Formula	Space group	Case	Theory	Remark	Result
PdTi2N	P6_3/mmc, No. 194	(11-20)-oriented surface, 4.4 Å thick film	r2SCAN	-	theoretical band-gap energy 0.00 eV
Hf2Sn	Cmcm	-	r2SCAN	-	near-Fermi-level density of states (DOS, window half-width ≈ 0.4 eV) 0.550 states/eV per atom
V2TaHfGe2	P4mm, No. 99	neutral Hf antisite on the vanadium site, 24-atom host supercell, chemical potentials taken from the elemental phases	HSE06	doubtful: it includes the strain energy of another functional's geometry	defect formation enthalpy ΔH_f 0.80 eV
ScGaN2	R-3m	(10-10) surface, 5.4 Å film	HSE06	-	theoretical direct band gap 1.820 eV